1. (101) surface of α-cristobalite SiO2 with a single-silanol density of 4.9 nm⁻², surface O atom (bonded to Si, and to Mo of the adsorbate; 0.4 Å below the adsorbate-free surface's top heavy atom) beside the adsorbed product of the step O-H* + Mo(NtBu)2(NMe2)2 → O-Mo(NtBu)2(NMe2)* + HNMe2, adsorption density 0.61 nm⁻²: r²SCAN+rVV10 (remark: the product may have lower forms) O-Si bond distance 1.60 Å, oxygen–molybdenum bond distance to the adsorbate 1.92 Å